Computed values

[DFT-r2SCAN] orthorhombic thallium(I) selenate (Pnma): incompressibility = 24 GPa
[r²SCAN+rVV10] lizardite (Mg3Si2O5(OH)4) (P31m): incompressibility = 79 GPa
[DFT-r2SCAN] orthorhombic Ca3Au4Al4 (Immm): incompressibility = 82 GPa
[DFT-r2SCAN] Ti2NbZnN (P4/mmm): incompressibility = 186 GPa
[r²SCAN+rVV10] Ga2(SO4)(TeO3)(OH)2 (P21/m): incompressibility = 60 GPa
[r²SCAN+rVV10] orthorhombic PN4H8Cl (Pbcn): incompressibility = 18 GPa
[DFT-r2SCAN] La3Ga3Al2SnO14 (P321): incompressibility = 139 GPa
[DFT-r2SCAN] hexagonal lanthanum fluoride selenide (P63/mmc): incompressibility = 85 GPa
[DFT-r2SCAN] orthorhombic Y3BS2 (Fddd): incompressibility = 88 GPa
[DFT-r2SCAN] LaNi5As2 (Immm): incompressibility = 141 GPa
[r²SCAN+rVV10] rhombohedral CaScBi2 (R-3m): incompressibility = 48 GPa
[DFT-r2SCAN] EuFe2Si2 (I4/mmm): incompressibility = 91 GPa